Computed values

With r2SCAN on HSE06 geometries, we obtain for the Si_{Zr}-Ti_{Zr} complex in monoclinic zirconia (charge -1, spin 1/2, about C1 symmetry, nucleus: Zr with 7 O at 2.07 to 2.25 Å, 3.37 Å from the atom with the most spin) (remark: hardly checked against measurements for such a metal; the isotropic part is numerically unsure by about 3 MHz; the isotropic part lacks core polarization; in a test radical the isotropic part was over 25% off the all-electron value) an isotropic component of the ⁹¹Zr hyperfine tensor of -3.24 MHz.